{"compound": "trigonal PbSiN₂", "space_group": "P3m1", "method": "PBE+D3(BJ)", "remark": "doubtful", "mean electron mass [m_e]": 0.59}
{"compound": "tetragonal ordered KAl₀.₅In₀.₅Te₂", "space_group": "I-42m", "method": "PBEsol", "mean electron mass [m_e]": 0.31}
{"compound": "monoclinic Bi₂InSbTe₆", "space_group": "Cm", "method": "r²SCAN+D3(BJ)", "mean electron mass [m_e]": 0.24}
{"compound": "trigonal In₂Al₄As₃P₃", "space_group": "P3m1", "method": "PBEsol", "mean electron mass [m_e]": 0.40}